{"formula": "Ca3Mg3In2Ga", "sg": "P-62m", "xc": "DFT-r2SCAN", "wavelength (dip in reflectance) [nm]": 560, "reflectance (dip in reflectance) [%]": 59}
{"formula": "ZrIr₂Zn", "sg": "Fm3̄m", "xc": "DFT-r2SCAN", "wavelength (dip in reflectance) [nm]": 520, "reflectance (dip in reflectance) [%]": 36}
{"formula": "BaAgGe", "sg": "Imm2", "xc": "DFT-r2SCAN", "wavelength (dip in reflectance) [nm]": 410, "reflectance (dip in reflectance) [%]": 47}
{"formula": "CaAgZnAl", "sg": "F4̄3m", "xc": "DFT-r2SCAN", "wavelength (dip in reflectance) [nm]": 390, "reflectance (dip in reflectance) [%]": 57}
{"formula": "La₃Cu₂AgIn₃", "sg": "P6̄2m", "xc": "DFT-r2SCAN", "wavelength (dip in reflectance) [nm]": 720, "reflectance (dip in reflectance) [%]": 55}
{"formula": "Sc4Pd3Ag", "sg": "P4/mmm", "xc": "DFT-r2SCAN", "wavelength (dip in reflectance) [nm]": 460, "reflectance (dip in reflectance) [%]": 22}
{"formula": "Ag₄SF₃", "sg": "P2/c", "xc": "DFT-r2SCAN", "wavelength (dip in reflectance) [nm]": 670, "reflectance (dip in reflectance) [%]": 15}
{"formula": "SrRhSn₅", "sg": "P4/mmm", "xc": "DFT-r2SCAN", "wavelength (dip in reflectance) [nm]": 400, "reflectance (dip in reflectance) [%]": 56}